Computed values

Al2ZnNi3 in No. 123 by GAM -> enthalpy of formation -0.5 eV/atom
W6IrNi in Pm-3 by DFT (r2SCAN) -> enthalpy of formation 0.1 eV/atom
BiFe2NaO6 in No. 146 by revTPSS (remark: doubtful: it includes the strain energy of another functional's geometry) -> enthalpy of formation -1.2 eV/atom
Sr3Ra3S5O in No. 8 by DFT (LDA) (remark: doubtful: it includes the strain energy of another functional's geometry) -> enthalpy of formation -2.2 eV/atom
SrCaMgTe3 in C2/c by hybrid DFT (HSE06) -> enthalpy of formation -1.5 eV/atom
Pd2Cu3 in C2/m by DFT-PBEsol -> enthalpy of formation -0.1 eV/atom
MoWTi2S2Se6 in No. 25 by vdW-DF-cx (remark: doubtful: it includes the strain energy of another functional's geometry) -> enthalpy of formation -0.9 eV/atom
HgCs2F5 in No. 123 by PET-MAD-S 1.6 (machine-learned potential) -> enthalpy of formation -2.2 eV/atom
NbTaAl2 in Cmmm by DFT-PBEsol -> enthalpy of formation -0.3 eV/atom
Al2MgSe4 in No. 166 by r²SCAN+D3(BJ) -> enthalpy of formation -1.1 eV/atom
RuBa2H6 in No. 225 by WC -> enthalpy of formation -0.6 eV/atom
MgCu2SiO4 in No. 12 by r²SCAN+D3(BJ) -> enthalpy of formation -2.0 eV/atom
V3HfCN3 in No. 38 by r²SCAN+SOC (remark: doubtful: it includes the strain energy of another functional's geometry) -> enthalpy of formation -1.2 eV/atom
In5Al3P8 in Cm by hybrid DFT (HSE06) -> enthalpy of formation -0.5 eV/atom
Mg2Ge4S3Se3 in No. 8 by TM (remark: doubtful: it includes the strain energy of another functional's geometry) -> enthalpy of formation -0.6 eV/atom
ZnLa2SiO6 in R-3 by MACE-MPA-0 (machine-learned potential) -> enthalpy of formation -3.0 eV/atom
Li2InGaS4 in I-4 by hybrid DFT (HSE06) -> enthalpy of formation -1.1 eV/atom
Al5Ag4Ni in No. 123 by hybrid DFT (HSE06) (remark: doubtful: it includes the strain energy of another functional's geometry) -> enthalpy of formation -0.1 eV/atom
HfSc3N4 in No. 65 by hybrid DFT (HSE06) -> enthalpy of formation -2.1 eV/atom
Cu3PTe4 in No. 215 by r²SCAN+SOC -> enthalpy of formation 0.0 eV/atom
InTa3 in No. 123 by hybrid DFT (HSE06) (remark: doubtful: it includes the strain energy of another functional's geometry) -> enthalpy of formation 0.0 eV/atom
In2Sb in No. 194 by rSCAN -> enthalpy of formation 0.0 eV/atom
MgCa2O3 in No. 164 by DFT-PBEsol -> enthalpy of formation -2.9 eV/atom
InAuPd in No. 74 by rVV10 (remark: doubtful: it includes the strain energy of another functional's geometry) -> enthalpy of formation -0.2 eV/atom
CdCaSrAsSb in No. 36 by SevenNet-0+D3(BJ) (machine-learned potential) -> enthalpy of formation -0.9 eV/atom
Ba4N2FBr in R-3m by hybrid DFT (HSE06) -> enthalpy of formation -1.5 eV/atom
BaSrZnCd3Al2Si2 in P1 by hybrid DFT (HSE06) -> enthalpy of formation -0.3 eV/atom
GaBiO3 in No. 148 by revTPSS (remark: doubtful: it includes the strain energy of another functional's geometry) -> enthalpy of formation -1.5 eV/atom
Pd3Zn6Ir2Ru in No. 65 by DFT-PBEsol -> enthalpy of formation -0.3 eV/atom
fergusonite LuNbO4 in C2/c by SCAN+rVV10 -> enthalpy of formation -3.5 eV/atom
Al4PAs3 in No. 25 by DFT (LDA) -> enthalpy of formation -0.5 eV/atom
BaMg2P2O8 in P-3 by WC -> enthalpy of formation -2.8 eV/atom